compound	system	method	remark	core-level F 1s binding energy (from the vacuum level of the adsorbate-free surface, calibrated to one measured line) [eV]
a-Al2O3 (7.2 F/nm²)	surface F atom (bonded to Al, and to Hf of the adsorbate; 0.5 Å below the adsorbate-free surface's top heavy atom; one of 2 alike) beside reacted HfCl4 (split into Cl3Hf (on F and O) and Cl (on Al)), coverage 0.90 per nm²	HSE06 ΔSCF on r2SCAN+rVV10 geometries	its lab check passed, but had no case like this; one small patch, and a learned potential made the glass; the surface is metastable, as it has a lower form; other products may be lower	693.03
hydroxylated m-HfO2(-111) with terminal and bridging OH coverages of 2.3 and 2.3 nm⁻²	F atom (bonded to Hf of the surface) of reacted ClF3 (split into ClF2 (on Hf) and F (on Hf)), coverage 0.76 per nm²	HSE06 ΔSCF on r2SCAN+rVV10 geometries	its lab check passed, but had no case like this; other products may be lower	688.77
α-cristobalite SiO2(101) with 4.9 Q³ silanols/nm²	F atom (bonded to Nb; accepting an H bond from O; one of 4 alike) of intact adsorbed NbF5, coverage 0.61 per nm²	PBEsol ΔSCF on r2SCAN+rVV10 geometries	its lab check passed, but had no case like this	691.43
2×1-reconstructed Si(100) slab with both atoms of every dimer singly H-terminated	F atom (in F4S, which has no bond to the surface; bonded to S; F-S 1.68 Å; one of 2 alike) of reacted SF6 (split into F4S (with no bond to the surface) and 2 × F (on Si)), coverage 0.85 per nm²	PBEsol ΔSCF on r2SCAN+rVV10 geometries	its lab check passed, but had no case like this; other products may be lower; less sure, as electrons probably drifted into a level that the hole pulls down	690.48
pristine monoclinic ZrO2(-111)	F atom (bonded to 2 Zr of the surface) of reacted NF3 (split into NO (with O from the slab, with no bond to the surface) and 3 × F (on Zr)), coverage 0.75 per nm²	HSE06 ΔSCF on r2SCAN+rVV10 geometries	its lab check passed, but had no case like this; other products may be lower	690.11